a-InGaO (In:Ga = 1:1), O atom (bonded to 2 In and 1 Ga; to 1 In and 2 Ga without the defect; 3.86 Å from the defect) at interstitial H (charge -1; as a hydroxyl; nearest metals Ga at 2.6 Å, In at 2.6 Å, In at 2.6 Å, Ga at 3.1 Å and In at 3.2 Å); HSE06 on r2SCAN geometries (remark: such values missed their lab check; a learned potential made the glass; it may ionize in a larger cell; metals trap two of the electrons, and in HSE06 such forms are almost never as stable as charge +1; includes a lasting rearrangement of the glass); ¹⁷O quadrupolar coupling constant C_Q: 5.87 MHz
Ga2O3 (amorphous), O atom (bonded to 3 Ga at 1.82 to 1.99 Å) (the higher in coupling of 2 such), defect-free, melt-quenched sample 8; r2SCAN with semicore states (remark: such values missed their lab check; a learned potential made the glass); ¹⁷O quadrupolar coupling constant C_Q: 5.79 MHz